[PBEsol ΔSCF on r2SCAN+rVV10 geometries] am-Al₂O₃ with a surface OH concentration of 7.2 per nm², surface Al atom (bonded to 3 O, and to 2 F of the adsorbate; 0.9 Å below the adsorbate-free surface's top heavy atom) beside reacted XeF2 (split into Xe (with no bond to the surface) and 2 × F (on Al)), coverage 0.90 × 10¹⁴ cm⁻² (remark: its lab check passed, but had no case like this; one small patch, and a learned potential made the glass; the surface is metastable, as it has a lower form; other products may be lower): ΔBE(Al 2p3/2) vs. the substrate peak = 1.02 eV